At the rev-vdW-DF2 level, tetragonal H (I4/mmm, tetragonal) (ε = +2.4% along [001], all other strain components zero) shows a ⟨d<sub>NN</sub>⟩ of 0.751 angstrom.
According to PBE, orthorhombic InOF (Fddd, orthorhombic) (biaxially strained by +1.5% in the (010) plane, cell otherwise fixed) has a ⟨d<sub>NN</sub>⟩ of 2.181 angstrom, a shortest F–neighbor distance in the first coordination shell of 2.168 angstrom and a distance from fluorine to the furthest atom in its first coordination sphere of 2.168 angstrom.
At the PBE level, orthorhombic Ru<sub>2</sub>PtNi intermetallic (Cmmm, orthorhombic) (fixed Fe<sub>2</sub>PtNi cell) shows a ⟨d<sub>NN</sub>⟩ of 2.602 angstrom and a mean distance d<sub>avg</sub> of the 12 nearest atoms from the Ru site of 2.625 angstrom.
According to PBEsol, rhombohedral aluminum oxide Al<sub>2</sub>O<sub>3</sub> (R3m, rhombohedral) (ε = +2.4% along [0001], all other strain components zero) has a ⟨d<sub>NN</sub>⟩ of 1.879 angstrom, a shortest Al–neighbor distance in the first coordination shell of 1.740 angstrom and a distance from aluminum to the furthest atom in its first coordination sphere of 2.010 angstrom.